r2SCAN+rVV10//rev-vdW-DF2 gives the reaction Ir(EtCp)(CO)2* → Ir(EtCp)(CO)* + CO* on Ir(111) (remark: this method puts whole depositions too far uphill) an energy of reaction with all species adsorbed separately of -0.64 eV. r2SCAN+rVV10 gives the reaction Mg-O + HF → Mg-F + H-O of one molecule with one Mg-O bond in MgSiO3 in non-crystalline form (for one 2.03 Å bond chosen for a low-energy transition state, attacked Mg bonded to 5 O, leaving O bonded to 1 Si and 2 Mg at 132° and 134° to that bond) (remark: this method missed its lab check on reaction energies; a learned potential made the glass; other bonds change too; the search is unsure in glasses with a metal; the molecule falls apart with no barrier; the attacked bond doesn't fully break) an energy of the product minus that of the free molecule plus the empty glass of -1.42 eV. optB88-vdW//rev-vdW-DF2 predicts that the surface reaction Si(CH3)2(OH)_ads → Si(CH3)(OH)_ads + CH3_ads over Mo(110) (remark: not checked against measurements) has an energy of reaction with all species adsorbed separately of -0.28 eV. rev-vdW-DF2//r2SCAN+rVV10 predicts that the reaction Ru(dmpd)2 → C14H21Ru* + H* (by C-H scission; Ru(dmpd)2 = bis(2,4-dimethylpentadienyl)ruthenium) at a full inhibitor layer of bis(dimethylamino)dimethylsilane (bound by SiMe2(NMe2)2 → SiC6H17N2* + ½ H2; 1.9 per nm²) on clean Ru(0001) surface (surface cell area 1.57 nm²) (remark: not checked against measurements; a product has no bond to the surface, and might desorb; the inhibitors move aside, over an unknown barrier) has a ΔE_r for forming the adsorbed products from the non-interacting reactants of 0.96 eV. optB88-vdW//r2SCAN+rVV10 gives the reaction [C2H3O2]* + RuCp2 → C5H5* + [C2H3O2]Ru(C5H5) (RuCp2 = bis(cyclopentadienyl)ruthenium) at a full inhibitor layer of acetic acid (bound by AcOH + OH* → C2H3O2* + H2O; 3.4 per nm²), less one molecule per cell, on amorphous SiO2 surface bearing 4.1 OH groups per nm² (surface cell area 1.45 nm²) (remark: not checked against measurements; one patch of a glass that a learned potential made; the slab has a lower form) a ΔE_r for forming the adsorbed products from the non-interacting reactants of 0.91 eV and a reaction energy between isolated reactants and isolated products of 2.66 eV. optB88-vdW//rev-vdW-DF2 gives SiH2Cl* → SiHCl* + H* on the Mo/Si-terminated (110) surface of tetragonal MoSi2 (remark: not checked against measurements) an energy of reaction with all species adsorbed separately of -0.06 eV. rev-vdW-DF2//r2SCAN+rVV10 predicts that the reaction pyridine → C5H4N* + H* (by C-H scission) on clean C54-TiSi2(001) (surface cell area 1.57 nm²) (remark: not checked against measurements; other bonds change too; the slab has a lower form) has a ΔE_r for forming the adsorbed products from the non-interacting reactants of -1.55 eV. r2SCAN on r2SCAN+rVV10 geometries predicts that the reaction Al-N + HBr → Al-Br + H-N of one molecule with one Al-N bond in AlN in non-crystalline form (at one 1.84 Å bond selected for low transition-state and product energies, attacked Al coordinated by 4 N, leaving N by 3 Al, Al–N–Al angles of 104° and 120° to the breaking bond) (remark: the same calculation in r2SCAN+rVV10 missed its lab check on reaction energies; a learned potential made the glass; other bonds change too; the search is unsure in glasses with a metal; the molecule falls apart with no barrier; the attacked bond doesn't fully break) has an energy of the product minus that of the free molecule plus the empty glass of -0.39 eV. rev-vdW-DF2//r2SCAN+rVV10 gives the ligand transfer F* + AlCl(CH3)2 → Cl* + AlF(CH3)2, which hands Cl to a top Al atom (originally bonded to 3 O and 3 F; already with 1 Cl in place of as many F) on F-terminated α-Al2O3(0001) (15.3 F/nm²) (1.37 nm² supercell) (remark: not checked against measurements; a surface atom is also pulled from its site) an E(adsorbed products) − E(separated reactants) of 0.41 eV. RPBE//r2SCAN+rVV10 gives the reaction CH2CH(CH3)2* → H* + CH2C(CH3)2(g) (β-hydride elimination; the group's β H atom goes to a surface Si atom that is two bonds from its site) at the two atoms of one dimer (Si-CH2CH(CH3)2 and Si-H) on otherwise clean silicon (001)-(2×1) surface (2.36 nm² supercell) (remark: not checked against measurements; a state with two lone dangling bonds may have a lower, spin-polarized form) an energy change of reaction, final state = separated products of 1.03 eV, a ΔE_r to the adsorbed product state, prior to desorption of 0.90 eV and a desorption energy of the gaseous product of 0.13 eV. RPBE//rev-vdW-DF2 predicts that SiCl2CH2CHCH2(a) → SiClCH2CHCH2(a) + Cl(a) on the Si-terminated (111) face of NiSi2 (remark: not checked against measurements) has an energy of reaction with all species adsorbed separately of -0.13 eV. rev-vdW-DF2 predicts that CH3C(CH2)NC(CH3)NC(CH2)CH2* → CH3C(CH)NC(CH3)NC(CH2)CH2* + H* on Cu(111) (remark: not checked against measurements) has an energy of reaction with all species adsorbed separately of 0.39 eV. r2SCAN+rVV10//rev-vdW-DF2 gives surface scission of the Al–CH3CH(CH2)CH3 bond, Al(CH3CH(CH2)CH3)* → Al* + CH3CH(CH2)CH3*, on CoAl(110) with mixed Al/Co termination (remark: this method puts whole depositions too far uphill; the slab's lower magnetic state isn't used) an energy of reaction with all species adsorbed separately of 0.51 eV. r2SCAN+rVV10//rev-vdW-DF2 predicts that the reaction CH3CN* + O* → CH2CN* + OH* on W(110) (remark: not checked against measurements) has an energy of reaction with all species adsorbed separately of 1.66 eV. r2SCAN+rVV10 predicts that the reaction Bi (adatom) + P (top layer) → Bi (top layer) + P (adatom) (an adatom's exchange into the top layer) on GaP(110) clean surface (1.25 nm² supercell) (remark: not checked against measurements) has a Δ_rE of 1.12 eV and a reaction energy to the product at the most stable site found of 1.06 eV. RPBE//rev-vdW-DF2 gives the formation of Ir* and I* from IrI* on the Si-terminated IrSi(011) slab (bulk lattice parameters b < a < c) (remark: this method puts whole depositions too far uphill) an energy of reaction with all species adsorbed separately of 0.41 eV.